{"formula": "low-density amorphous InGaZnO4 (4.75 g/cm³)", "case": "O atom (bonded to 1 In and 2 Ga; 3.68 Å from the defect) at an O vacancy holding one H (charge -1; as H on metal; the missing O was bonded to 3 In; nearest metals In at 1.6 Å, In at 1.9 Å, In at 2.1 Å, Zn at 3.0 Å and Zn at 3.3 Å)", "xc": "r2SCAN", "remark": "not checked against measurements; a learned potential made the glass; it may ionize in a larger cell; metals trap two of the electrons, and in HSE06 such forms are almost never as stable as charge +1; without the cell's charged background, about 0.2 eV higher per unit of positive charge; with the core hole its sign may differ", "initial-state O 1s binding energy relative to the average for oxygen in the defect-free film [eV]": -0.50, "change in the atom's initial-state O 1s binding energy on introducing the defect [eV]": -0.45}